[LAK] Ti on Hf's site in a stack of monoclinic HfO2(010) between TiN(001) electrodes with 7.5 more O per nm², 2.9 Å from the electrode's outer plane at interface 1, at a site bonded to 7 O, 9.4×10¹³ per cm² (remark: one site in one model; not checked against measurements): formation energy at the electrode's Fermi level (against hcp Ti and hcp Hf) = 1.14 eV
[hybrid DFT (HSE06)] an O vacancy in a stack of amorphous HfO2 between W(110) electrodes, 7.4 Å from the electrode's outer plane at interface 1, in the amorphous HfO2, at a site bonded to 3 Hf, 8.8×10¹³ per cm² (remark: one site in one model; only metastable here; includes a wider rearrangement of the stack; a lone defect's would differ; not checked against measurements): E_form (E_F = electrode Fermi level, μ referenced to molecular O2) = 5.64 eV, reaction energy for O scavenging from this site by the electrode, interstitial incorporation in its interior (negative = exothermic) = 6.16 eV, energy cost of taking O from this site to the nearer interface (negative = energy gain) = 1.27 eV
[DFT-PBEsol] F-substituted O site in an a-ZrO2 stack with TiN(001) electrodes on both sides and 5.2 more O per square nanometre, interface #1, 1.9 Å from the electrode's outermost atomic layer, first shell of 1 Ti and 2 Zr, 8.6×10¹³/cm² (remark: one site in one model; not checked against measurements): E_f(E_F,electrode) relative to molecular F2 and molecular O2 = -0.34 eV
[DFT (r2SCAN)] an O vacancy in a stack of amorphous HfO2 between TaN(001) electrodes with 4.8 more O per nm², 2.0 Å from the electrode's outer plane at interface 2, at a site bonded to 2 Hf + 1 Ta, 8.0×10¹³ per cm² (remark: one site in one model; the defect moves or rebonds away from this site; not checked against measurements): E_form (E_F = electrode Fermi level, μ referenced to molecular O2) = 5.03 eV, O scavenging energy with this site's O substituting at an already empty N site in the electrode (negative = energy gain) = 3.12 eV, energy cost of taking O from this site to the nearer interface (negative = energy gain) = 2.17 eV